Within DFT (PBE), a 2D slab of Hf₄PtS₈Se₂ is found to have an E_form of -1.26 eV/atom. Hg2Al3InSe8 [C2] was studied in PET-OMAD-S (machine-learned potential), where its E_form equals -0.61 eV/atom.